Calculated properties

Calculations on AsBGaSb (#160) with GGA-PBEsol yield a hole eff. mass (directional harmonic avg.) of 0.131 mₑ. With r²SCAN, we obtain for Mg$_3$P$_2$ (#164) a hole eff. mass (directional harmonic avg.) of 0.357 mₑ.